Computed values

Q: What does r2SCAN give for amorphous Ta63Si24Ti13 oxide (remark: a learned potential made the glass)?
A: The static dielectric constant is 14.6.

Q: What does r²SCAN+rVV10 give for amorphous Sn49Si28In23 oxide (remark: a learned potential made the glass)?
A: The mass per unit volume is 5.431 g/cm^3, the elastic modulus (E) is 98.0 GPa, the average cation coordination is 5.23, the average bond distance is 1.996 angstrom and the per-atom formation energy is -2.07 eV atom⁻¹.

Q: What does r²SCAN+rVV10 give for amorphous yttrium zirconium tantalum oxide (Zr/(Y+Zr+Ta) = 0.31, Ta/(Y+Zr+Ta) = 0.29) (remark: a learned potential made the glass)?
A: The mass per unit volume is 6.305 g/cm^3, the elastic modulus (E) is 121 GPa, the average cation coordination is 6.44, the average bond distance is 2.170 angstrom and the per-atom formation energy is -3.56 eV atom⁻¹.

Q: What does r2SCAN give for amorphous C47B24H18N11 at 2.899 g/cm³ (remark: a learned potential made the glass)?
A: The static dielectric constant is 10.1.